Li-site Zn ($\mathrm{Zn_{Li}}$) (next to 1 As, 3 Li and 2 Sb) in ordered CsLi$_{2}$As$_{0.5}$Sb$_{0.5}$ [Pmm2] (site fraction 1/16) was studied in SOGGA (remark: doubtful), where its total magnetic moment per cell equals 0.249 Bohr magnetons and its max. atomic spin moment m$_{s}$ equals 0.017 Bohr magnetons.
ordered Sn$_{0.25}$Si$_{0.75}$ [Pm] was studied in hybrid DFT (HSE06), where its electronic density of states near the Fermi level (within about 0.4 eV) equals 0.064 states/eV per atom.
Within DFT (r2SCAN), the (010) facet of Sr$_{2}$PbSnO$_{6}$ (strontium lead tin oxide) [P2$_{1}$/c] (slab thickness = 5.9 Å) is found to have a surface energy γ of 1.0 J/m².
Within HSEsol, Ca3TaNb3N8 [R-3m] is found to have an electronic density of states near the Fermi level (within about 0.4 eV) of 0.200 states/eV per atom.
Within BEEF-vdW, the neutral Zn vacancy ($\mathrm{V_{Zn}}$) in GdZnAsO [P4/nmm] (32-atom simulation cell) (remark: doubtful) is found to have a total magnetic moment per cell of 55.7 Bohr magnetons and a max. atomic spin moment m$_{s}$ of 6.739 Bohr magnetons.
Within DFT (r2SCAN), Cr-site Ni ($\mathrm{Ni_{Cr}}$) in intermetallic CrIr$_{7}$ [Fm$\bar{3}$m] (site fraction 1/4) (remark: doubtful) is found to have a substitution energy of 1.0 eV.
SnBi$_{2}$PbO$_{6}$ (tin bismuth lead oxide) [R3] was studied in DFT (r2SCAN), where its calculated energy gap equals 2.4 eV.
The (110) facet of Z phase (NbCrN) (slab thickness = 4.2 Å) was studied in PET-OMat-S (machine-learned potential), where its surface energy γ equals 1.7 J/m².